{"formula": "β-phase Si3N4 (0001) surface functionalized with NH2 at 6.0 groups/nm² and NH at 6.0 groups/nm²", "case": "etch step (*N)2(*NH)SiH + HF(g) → (*N)2SiHF···*NH2 (HF adding across the Si-N back bond (to *NH)), 1.50 nm² cell", "xc": "r²SCAN+rVV10", "remark": "not checked against measurements", "energy change on adsorption of the intact reactant (negative if bound) [eV]": -0.83}
{"formula": "clean GaN(10-10)", "case": "ordered monolayer of the amine C10H6F17N (R-NH2 → RNH2*, R = 1H,1H,2H,2H-perfluorodecyl), 2.03 molecules per nm², 1 per cell", "xc": "r²SCAN+rVV10 on rev-vdW-DF2 geometries", "remark": "this kind of calculation missed its lab check; such changes were mostly too negative; protons moved, so the layer isn't quite the equation's product", "change in work function after coating, taken as the vacuum-level step with band bending neglected [eV]": -0.27}
{"formula": "non-crystalline In–Ga–Zn oxide with [In]:[Ga]:[Zn] = 3:1:1", "case": "O atom (bonded to 3 In, 1 Ga and 1 Zn at 2.09 to 2.29 Å), defect-free, quenched sample 7", "xc": "r2SCAN", "remark": "such values missed their lab check; a learned potential made the glass", "nuclear quadrupole coupling constant C_Q of ¹⁷O [MHz]": 1.42, "asymmetry parameter of the nuclear quadrupole interaction": 0.78}
{"formula": "bare a-Al2O3 surface", "case": "one impact of a neutral 35 eV Ar atom, incident along the normal, aimed at a point 0.1 Å from the middle of the widest gap between the top atoms, on a line that passes 0.60 Å from O 1.6 Å below the top and 1.78 Å from Al 1.7 Å below the top, slab at 0 K, depths below the host's highest atom, negative above it", "xc": "r²SCAN molecular dynamics", "remark": "one trajectory, not a mean; a learned potential made the glass", "depth coordinate of the projectile at time 32.8 fs [Å]": 1.36, "depth coordinate of the projectile at time 45.5 fs [Å]": 1.87, "depth coordinate of the projectile at time 101.2 fs [Å]": 2.44, "depth coordinate of the projectile at time 148.7 fs [Å]": 1.62, "depth coordinate of the projectile at time 202.8 fs [Å]": -0.20, "depth coordinate of the projectile at time 237.3 fs [Å]": -1.42}
{"formula": "initially clean m-HfO2(-111) carrying 0.8 added HBr per nm²", "case": "recoil ejection of OH from the surface, kick along the outward normal to the group OH as a whole, which has 2 O-Hf bonds to the surface and whose O lies 1.11 Å below the highest atom, 1.31 nm² cell at 0 K, one trajectory after a recoil of 7.527 eV", "xc": "r²SCAN molecular dynamics", "magnetic moment enclosed by the atom-centred spheres of the OH at a simulation time of 5.97 fs [μ_B]": 0.00, "magnetic moment enclosed by the atom-centred spheres of the OH at a simulation time of 12.69 fs [μ_B]": 0.00, "magnetic moment enclosed by the atom-centred spheres of the OH at a simulation time of 20.54 fs [μ_B]": 0.00, "magnetic moment enclosed by the atom-centred spheres of the OH at a simulation time of 29.46 fs [μ_B]": 0.00, "magnetic moment enclosed by the atom-centred spheres of the OH at a simulation time of 41.46 fs [μ_B]": 0.43, "magnetic moment enclosed by the atom-centred spheres of the OH at a simulation time of 54.62 fs [μ_B]": 0.50}
{"formula": "monoclinic ZrO2", "sg": "P21/c", "case": "F on O's site next to N on O's site, charge -1, spin 1/2, on the O site with 4 Zr at a mean 2.21 Å and the O site with 3 Zr at a mean 2.09 Å, about C1 symmetry, nucleus: Zr with 7 O at 2.08 to 2.26 Å, 3.24 Å from the atom with the most spin", "xc": "DD-PBE0 on HSE06 geometries", "remark": "hardly checked against measurements for such a metal; the orbital term is left out, and may be large; the isotropic part lacks core polarization", "Zr-91 spin-dipolar hyperfine constant A_dip (A∥ = A_iso + 2A_dip) [MHz]": -7.12}
{"formula": "anatase O2Ti", "sg": "No. 141", "case": "Cr_Ti, charge 0, spin 1, about C2v symmetry, nucleus: O with 1 Cr at 1.89 Å and 2 Ti at 1.95 to 1.99 Å, 1.89 Å from the atom with the most spin, mean of 2 alike", "xc": "r²SCAN on HSE06 geometries", "eQV_zz/h at the ¹⁷O nucleus [MHz]": -3.11, "Voronoi spin population of the atom [electrons]": -0.005}
{"formula": "gaseous C6F14", "case": "name: perfluorohexane", "xc": "G0W0@ωB97X-D3(BJ)//ωB97X-D3(BJ)", "remark": "not checked against measurements", "ionisation energy of occupied level 25, counted from the highest, degenerate levels grouped [eV]": 40.8}